{"compound": "Pt adatom on porous free-standing graphene lacking one six-atom ring, the 6 dangling-bond edge atoms each capped by one H", "system": "at its final position after adsorption", "method": "r2SCAN+rVV10", "Bader charge of Pt [e]": -0.02, "Hirshfeld moment of Pt [μB]": 0.00, "net spin moment [μB]": 0, "shortest Pt-C distance [Å]": 2.02}